* Ga2 In1 La2 (C2/m, no. 12): r²SCAN resistivity–mean free path product along the worst axis 80.0 ×10⁻¹⁶ Ω m²
* Mg3 Pt1 Y4 (P4/mmm, no. 123): r²SCAN ħω_p 2.99 eV, root-mean-square Fermi velocity 3.55 ×10⁵ m/s, product of resistivity and mean free path 20.9 ×10⁻¹⁶ Ω m², ωp,min 2.82 eV, max. plasma freq. 3.08 eV, ρλ product along the best axis 20.2 ×10⁻¹⁶ Ω m²
* Cu4 Pd1 Sb3 Sr2 (P4̄m2, no. 115): r²SCAN cell volume per atom 21.0 Å³/atom
* CoIrCuGe (F-43m): r²SCAN average volume of cobalt atoms by Bader partitioning 10.7 Å3, average volume of iridium atoms by Bader partitioning 17.8 Å3, average volume of copper atoms by Bader partitioning 10.1 Å3, average volume of germanium atoms by Bader partitioning 12.0 Å3